First-principles data

With DFT-PBE, we obtain for the (11-20) surface of SnGeSSe [R3m] (4.0 Å film) a theoretical band gap of 1.2 eV. With DFT-r2SCAN, we obtain for Mo_Nb in rhombohedral C2HfNb [R-3m] (substitution level 1/7) a lattice constant a of 3.207 Å, a lattice constant c of 15.78 Å, a mean distance from the doped site to its 6 nearest neighbours of 2.250 Å and a change in volume per atom of -0.608 %. With PET-MAD-S 1.6 (machine-learned potential), we obtain for the (001) facet of tetragonal CaF4Zn [I4_1/a] (11.2 Å thin film) a surface energy of 0.6 J/m2. With DFT-r2SCAN, we obtain for In_Si in tetragonal Au2LaSi2 [I4/mmm] (biaxial ε_∥ = -1% on (001), doping level 1/10) a density of states within about 0.4 eV of the Fermi level of 0.254 states/eV per atom. With MS2, we obtain for tetragonal InN2Sc [P4/mmm] a volume of 12 Å³/atom. Calculations on Se_P in monoclinic Al2As2GaP [Cm] (substitution level 1/6) with DFT-r2SCAN yield a lattice constant a of 13.19 Å, a lattice constant b of 3.975 Å, a lattice constant c of 5.588 Å, a mean distance from the doped site to its 4 nearest neighbours of 2.539 Å and a change in volume per atom of 0.496 %. With PET-OMAD-S (machine-learned potential), we obtain for Si a bulk modulus of 88 GPa. In the lab, Si (Fd-3m) shows a bulk modulus of 97.8 GPa. Calculations on monoclinic AsO4Sb [P2_1/m] with PBE+D3(BJ) yield a mean electronic relative permittivity of 4.422 and a long-wavelength refractive index (mean over directions) of 2.103.